Computed values

We ran HISS on the (010) facet of monoclinic In4GaPSb4 (space group Cm, no. 8) (slab thickness = 6.7 Å) and found that its calculated electronic band gap is 0.87 eV.
We ran HSE06 hybrid DFT on a (10-10) film of Ta2NbP3 (about 10 Å thick ({11-20} on the underlying hexagonal axes)) and found that its calculated electronic band gap is 0.00 eV.
When a sheet of hexagonal W2N3 (space group P63/mmc, no. 194) (layer count 2) is calculated with vdW-DF3-opt2, the calculated electronic band gap is 0.00 eV.
We ran HSE06 hybrid DFT on cubic ZrTiFe4Zn40 (space group F-43m, no. 216) and found that its calculated electronic band gap is 0.00 eV.
We ran DFT (PBEsol) on the (001) facet of monoclinic TiNb10 (space group C2/m, no. 12) (slab thickness = 12.3 Å) and found that its calculated electronic band gap is 0.00 eV.
When monoclinic Sn3Se2S4 (space group Cm, no. 8) is calculated with DFT-LDA, the calculated electronic band gap is 0.72 eV.
When the (010) facet of monoclinic YC (space group C2/m, no. 12) (slab thickness = 7.0 Å) is calculated with DFT (PBEsol), the calculated electronic band gap is 0.00 eV.
When Ta3Nb2Pt (space group Cmmm) is calculated with r2SCAN meta-GGA, the calculated electronic band gap is 0.00 eV.
We ran DFT (PBEsol) on Sc8MgZn3Ga4 (space group Pm-3m) and found that its calculated electronic band gap is 0.00 eV.
We ran DFT (PBEsol) on the (11-20) facet of hexagonal SrPdP (space group P63/mmc, no. 194) (slab thickness = 4.1 Å) and found that its calculated electronic band gap is 0.00 eV.
We ran DFT (PBEsol) on the (110) facet of monoclinic Pt5Cu (space group C2/m, no. 12) (slab thickness = 10.7 Å) and found that its calculated electronic band gap is 0.00 eV.
We ran HSE06 hybrid DFT on Ba3TaN3 (space group Cmcm) and found that its calculated electronic band gap is 1.08 eV.